Computed values

We ran r²SCAN on interstitial W in cubic Sc2O3 (space group Ia-3) (remark: this charge state isn't settled) and found that its Bader charge of the W atom (defect charge +2) is 1.52 e.
We ran r2SCAN+rVV10 on the point defect W_Al in tetragonal ordered Ga0.5Al0.5Sb (space group P-4m2) (an ordered alloy) (remark: this charge state isn't settled) and found that its Bader charge of the W atom (defect charge 0) is 0.49 e.